DFT results

We ran r2SCAN on W on the Ni site at the (011) twin boundary in MnP-type NiSi (substituting for Ni 2.7 Å from the boundary plane, one solute atom per 0.66 nm²) (remark: not checked against measurements) and found that its segregation energy from a substitutional site in bulk NiSi (negative if bound) is -0.16 eV.